Computed values

We ran PBEsol on r2SCAN geometries on La at an Nb site in a-NbN (averaged over sites) (remark: not checked against measurements; a learned potential made the glass; only 2 sites gave a value; sites were chosen for an easy hop of the host's atom) and found that its barrier to hop into a neighbouring Nb vacancy is 0.75 eV and its activation energy of the vacancy hop relative to Nb's own (barrier difference less binding) is -1.64 eV.
When P at an Nb site in a-Ni$_{60}$Nb$_{40}$ (averaged over sites) is calculated with RPBE on r2SCAN geometries (remark: not checked against measurements; a learned potential made the glass; only 2 sites gave a value; sites were chosen for an easy hop of the host's atom), the barrier to hop into a neighbouring Nb vacancy is 0.28 eV.
When Li on Nb's site in amorphous NbN (mean over sites) is calculated with PBEsol on r2SCAN geometries (remark: not checked against measurements; a learned potential made the glass; some hops end in hardly any well; only 2 sites gave a value; sites were chosen for an easy hop of the host's atom), the barrier to hop into a neighbouring Nb vacancy is 0.41 eV and the activation energy of the vacancy hop relative to Nb's own (barrier difference less binding) is -1.91 eV.